Compound & Space group & Method & Enthalpy of formation [eV per atom] \\
\hline
TiTaAlC & No. 187 & PET-OMAD-S (machine-learned potential) & -0.71 \\
Tl$_{2}$CuSbS$_{4}$ & No. 121 & MS-B86bl & -0.07 \\
In5P3As2 & Imm2 & PET-OMAD-S (machine-learned potential) & -0.20 \\
K$_{2}$MgCl$_{2}$I$_{2}$ & No. 139 & DFT-LDA & -1.91 \\